DFT results

rhombohedral AlBN2 (#160), pressurized to 6 GPa / r²SCAN (remark: doubtful) / lattice thermal conductivity parallel to c (300 K): 46.89 W/m·K
monoclinic Ca2HfTaN4 (#10) / MACE-MPA-0 (machine-learned potential) / bulk modulus: 172 GPa
tetragonal Ti5CuAl4 (#123) / HSE / calculated energy gap: 0.00 eV
tetragonal perovskite PbTiO3 / r²SCAN (remark: doubtful: two programs disagree under PBEsol) / bulk modulus: 70 GPa [expt.: bulk modulus = 88 GPa (tetragonal perovskite, single crystal, Brillouin light scattering)]
trigonal MoBr6 (#162) / HISS / calculated E_g^dir: 0.978 eV
tetragonal NaLiAl2Te4 (#82) / r2SCAN+D3(BJ) / ε_s: 7.6
ilmenite-type ZnGeO3 (#148), -2.4% (0001) biaxial strain / HSE / calculated E_g^dir: 4.887 eV
orthorhombic In2Ga2AlSb5 (#44) / DFT-LDA (remark: doubtful: it includes the strain energy of another functional's geometry) / heat of formation: -0.13 eV atom⁻¹